ZnHfN2 in I-42d, (110) surface, 5.0 Å film by HSE06 -> mean nearest-neighbour distance 1.979 Å, extent of the slab's atomic coordinates along the surface normal 3.611 Å, minimum nearest-neighbour distance 1.920 Å
Ti5AlSn2 in #140, (100) surface, slab thickness = 10.5 Å by r2SCAN -> mean nearest-neighbour distance 2.688 Å, extent of the slab's atomic coordinates along the surface normal 9.080 Å, minimum nearest-neighbour distance 2.590 Å
Pt8Sn in #139, (110) surface, slab thickness = 11.8 Å by r2SCAN -> mean nearest-neighbour distance 2.753 Å, extent of the slab's atomic coordinates along the surface normal 9.811 Å, minimum nearest-neighbour distance 2.728 Å
Mn2ZrWO8 in #65, (010) surface, slab thickness = 10.5 Å by HSE06 (remark: not the ground state) -> mean nearest-neighbour distance 1.914 Å, extent of the slab's atomic coordinates along the surface normal 9.561 Å, minimum nearest-neighbour distance 1.798 Å
CrWN2 in #160, (11-20) surface, slab thickness = 7.1 Å by r2SCAN (remark: not the ground state) -> mean nearest-neighbour distance 2.034 Å, extent of the slab's atomic coordinates along the surface normal 6.098 Å, minimum nearest-neighbour distance 1.934 Å
Ga in #63, (010) surface, slab thickness = 16.0 Å by r2SCAN -> mean nearest-neighbour distance 2.717 Å, extent of the slab's atomic coordinates along the surface normal 14.13 Å, minimum nearest-neighbour distance 2.693 Å
WSTe in #216, (001) surface, slab thickness = 15.2 Å by r2SCAN -> mean nearest-neighbour distance 2.506 Å, extent of the slab's atomic coordinates along the surface normal 13.98 Å, minimum nearest-neighbour distance 2.296 Å
HgInPSe in R3m, (11-20) surface, 12.6 Å film by HSE06 -> mean nearest-neighbour distance 2.528 Å, extent of the slab's atomic coordinates along the surface normal 11.12 Å, minimum nearest-neighbour distance 2.454 Å
ScZr5Rh6 in #65, (010) surface, slab thickness = 6.9 Å by r2SCAN -> mean nearest-neighbour distance 2.746 Å, extent of the slab's atomic coordinates along the surface normal 4.782 Å, minimum nearest-neighbour distance 2.655 Å
SnPtSSe3 in Cm, sheet, 2 layers by HSE06+D3 -> mean nearest-neighbour distance 2.477 Å, vertical distance between the top and bottom atoms 8.776 Å, average interlayer spacing 5.907 Å
InP in #136, (100) surface, slab thickness = 10.8 Å by HSE06 -> mean nearest-neighbour distance 2.508 Å, extent of the slab's atomic coordinates along the surface normal 8.565 Å, minimum nearest-neighbour distance 2.456 Å
Ag4SnSb in #123, (110) surface, slab thickness = 5.2 Å by r2SCAN -> mean nearest-neighbour distance 2.841 Å, extent of the slab's atomic coordinates along the surface normal 3.138 Å, minimum nearest-neighbour distance 2.803 Å
YRuSn3 in #107, (100) surface, slab thickness = 4.7 Å by r2SCAN -> mean nearest-neighbour distance 2.698 Å
LaYO2, (11-20) film, about 13 Å thick (on the ordered crystal's own axes), with Lu for the outermost La by PBEsol -> mean nearest-neighbour distance 2.190 Å, vertical distance between the top and bottom atoms 11.27 Å, distance from a substituted site to the nearest host atom in the film 2.079 Å
hexagonal FeGe in P6/mmm, (10-11) surface, 7.7 Å film by PBEsol -> mean nearest-neighbour distance 2.353 Å, extent of the slab's atomic coordinates along the surface normal 7.797 Å, minimum nearest-neighbour distance 2.308 Å
InSnBi in #216, (110) surface, slab thickness = 12.9 Å by r2SCAN -> mean nearest-neighbour distance 3.140 Å, extent of the slab's atomic coordinates along the surface normal 10.79 Å, minimum nearest-neighbour distance 3.097 Å